Simulation summary

PBEsol predicts that monoclinic Rh3Ni7 (C2/m, no. 12) (+2% biaxial strain in the (100) plane) (remark: doubtful) has a magnetic moment per atom of 0.7 μB per atom.